Calculated properties

Compound  Symmetry  System  Theory  Remark  Highest zone-center phonon [cm⁻¹]
CaHfCu2  P4/mmm  -  PBEsol  without LO-TO splitting  199
Cs2LiInF6  P-3m1  -  PET-MAD-S 1.6 (machine-learned potential)  without LO-TO splitting  516
Mg3RhAg2  P4/mmm  -  PET-MAD-S 1.6 (machine-learned potential)  without LO-TO splitting  323
orthorhombic barium indium oxide  -  uniaxial strain ε = +1.2% along [100]  PBEsol  without LO-TO splitting  636